Task: estimate the HSE06 result for AgHg2InSe4 [#121].
Answer: calculated band gap 0.36 eV

Q: What does HSE06 give for Cu4Sn7S16 [R3m]?
A: The calculated band gap is 0.99 eV.
Measurements on Cu4Sn7S16 (trigonal, R-3m) find a band gap of 0.8 eV.

Q: What does r2SCAN give for Be35RhO36 [#156]?
A: The calculated band gap is 2.12 eV.

Task: estimate the r2SCAN+rVV10 result for tarbuttite (Zn2(PO4)(OH)).
Answer: calculated band gap 3.97 eV

Q: What does HSE06 give for ScMoO4 [#2] (no spin)?
A: The calculated band gap is 2.02 eV.

Task: estimate the B3LYP result for Al27P26N [F-43m].
Answer: calculated band gap 2.74 eV

Task: estimate the r2SCAN result for Lu6Se2S3 [#12].
Answer: calculated band gap 0.00 eV

Task: estimate the HSE06 result for SbB3O6 [C2].
Answer: calculated band gap 5.41 eV

Task: estimate the GW (G0W0 from r2SCAN) result for rhombohedral PrAlO3 (start: r²SCAN) (remark: 4f levels left out).
Answer: calculated band gap 6.38 eV

Q: What does HSEsol give for BiIn8Ga16Al7O48 [C2]?
A: The calculated band gap is 2.66 eV.

Q: What does HSE06 give for Li3Zn2SbO6 [#12]?
A: The calculated band gap is 4.61 eV.

Q: What does evGW0 give for LiCaN [#62]?
A: The calculated band gap is 2.76 eV.

Q: What does HSE06 give for Ti7Re(CO3)16 [#2]?
A: The calculated band gap is 1.82 eV.

Task: estimate the HSE06 result for Sm3TaO4Br6 [#176] (remark: 4f levels left out).
Answer: calculated band gap 3.88 eV

Q: What does an optimally tuned hybrid with spin-orbit coupling give for AlGeTe3 [#162]?
A: The calculated band gap is 1.63 eV.

Task: estimate the HSE06 result for Ca3GaAs3 [Pnma].
Answer: calculated band gap 1.02 eV

Q: What does G0W0 with spin-orbit coupling give for K2(SeH)Br [#11]?
A: The calculated band gap is 5.62 eV.

Task: estimate the r2SCAN result for TmMnGe [Pnma] (remark: 4f levels left out).
Answer: calculated band gap 0.00 eV

Q: What does HSE06 give for Sb2OS2 [#129]?
A: The calculated band gap is 0.47 eV.

Task: estimate the DD-r2SCANH with spin-orbit coupling result for CaBi2O6 [P-31m].
Answer: calculated band gap 3.78 eV

Q: What does HSE06 give for CaCuAs [#194]?
A: The calculated band gap is 0.51 eV.

Q: What does HSE06 give for Lu17Al6HfO36 [#1]?
A: The calculated band gap is 1.09 eV.

Q: What does HSE06 give for W3TeO12 [#1]?
A: The calculated band gap is 3.33 eV.

Q: What does HSE06 give for Ag4Ta7(AsF6)F42 [#1]?
A: The calculated band gap is 3.10 eV.